{"formula": "NaO₂Cl", "sg": "C2/c", "case": "bromine on the chlorine site, substituted fraction x = 1/6", "xc": "r2SCAN+D3(BJ)", "calculated largest eigenvalue gap in the neighborhood of the Fermi level [eV]": 2.639, "calculated energy separation between the highest filled and lowest empty states [eV]": 2.639}
{"formula": "Ta₂RuFe₃", "sg": "P6₃/mmc", "xc": "LDA", "remark": "doubtful: it includes the strain energy of another functional's geometry", "E_f [eV/atom]": -0.18}
{"formula": "GaSF", "sg": "Pnnm", "case": "nanosheet, layer number N = 1", "xc": "PET-OMat-S+D3(BJ) (machine-learned potential)", "cleavage energy [J/m^2]": 0.37}
{"formula": "6R-tantalum disulfide", "case": "antimony on the sulfur site (site 1 of 4), substituted fraction x = 1/16", "xc": "r2SCAN+D3(BJ)", "remark": "doubtful: the cells may differ in a second way, such as a distortion that only some of them made, so their differences needn't come from the stated change", "substitution energy [eV]": 2.34}
{"formula": "Ga₃P₂As", "sg": "C2/m", "case": "neutral native phosphorus interstitial, 36-site supercell, all Δμ = 0 relative to the elemental phases", "xc": "r²SCAN", "defect formation energy [eV]": 3.12}
{"formula": "Y₂Zn₅Si", "sg": "P2₁/m", "case": "neutral zinc monovacancy (5-fold site), 32-site supercell, all Δμ = 0 relative to the elemental phases", "xc": "N12", "remark": "doubtful: it includes the strain energy of another functional's geometry", "defect formation energy [eV]": 1.65}
{"formula": "La₂Ru₂CGe₂", "sg": "C2/m", "case": "sulfur on the carbon site, substituted fraction x = 1/4", "xc": "vdW-DF3-opt1", "remark": "doubtful: it includes the strain energy of another functional's geometry", "substitution energy [eV]": -1.67}
{"formula": "YRhPtSi₂", "sg": "Cmme", "case": "calcium on the yttrium site, substituted fraction x = 1/6", "xc": "HSE", "remark": "doubtful: it includes the strain energy of another functional's geometry", "substitution energy [eV]": 1.09}
{"formula": "(110)-oriented InGa₂Al₂N₅ surface", "sg": "I4mm", "case": "slab thickness = 4.3 Å", "xc": "r²SCAN", "E_vac − E_CBM [eV]": 3.46}
{"formula": "L21 Co₂FeSi", "case": "sodium on the cobalt site, substituted fraction x = 1/16", "xc": "r²SCAN", "density of states N(E) averaged over approximately E_F ± 0.4 eV [states/eV per atom]": 0.323, "spin polarization P close to the Fermi level [%]": -12.27, "net magnetic moment of the simulation cell (spin only) [μ_B]": 45.88, "largest single-site spin moment (m_max) [μ_B]": 3.140}
{"formula": "CuCo₂As₂O₈", "sg": "P-1", "case": "phosphorus on the arsenic site, substituted fraction x = 1/8", "xc": "GGA-PBEsol", "net magnetic moment of the simulation cell (spin only) [μ_B]": 28, "largest single-site spin moment (m_max) [μ_B]": 2.601}
{"formula": "(10-10)-oriented 2H-silver aluminate surface", "case": "slab thickness = 7.5 Å", "xc": "PET-MAD-S 1.6 (machine-learned potential)", "specific surface energy [J/m^2]": 1.00}
{"formula": "BaAgIn₆", "sg": "P4/mmm", "case": "neutral barium monovacancy, periodic cell with 32 atoms", "xc": "r2SCAN+SOC", "density of states N(E) averaged over approximately E_F ± 0.4 eV [states/eV per atom]": 0.332}
{"formula": "(010)-oriented Pb₃S₂Se surface", "sg": "C2/c", "case": "slab thickness = 19.0 Å", "xc": "r²SCAN", "ionization potential [eV]": 4.49}
{"formula": "Nb3Ni5Sb5", "sg": "C2", "case": "neutral Ni-on-Nb antisite (site 2 of 2), 26-atom cell", "xc": "r2SCAN+rVV10", "remark": "doubtful: the moment doesn't fit the electron count, so bands are partly filled on this k-mesh", "net magnetic moment of the simulation cell (spin only) [μ_B]": 1.422, "largest single-site spin moment (m_max) [μ_B]": 0.797}
{"formula": "Ge7SSe3Te3", "sg": "Cm", "case": "Al substituting for Ge (site 2 of 7), 1 in 28", "xc": "r²SCAN", "calculated largest eigenvalue gap in the neighborhood of the Fermi level [eV]": 0.437, "calculated energy separation between the highest filled and lowest empty states [eV]": 0.000}